HfGeTe4 in Pmn21, No. 31; derived from G0W0 from r2SCAN (with r2SCAN's spin-orbit coupling added); calculated mismatch between 0.95 eV and the gap by G0W0 with spin-orbit coupling: 0.09 eV
Ca3Zn2As2H4 in R-3m; derived from G0W0 from r2SCAN (with r2SCAN's spin-orbit coupling added); calculated mismatch between 0.95 eV and the gap by G0W0 with spin-orbit coupling: 0.60 eV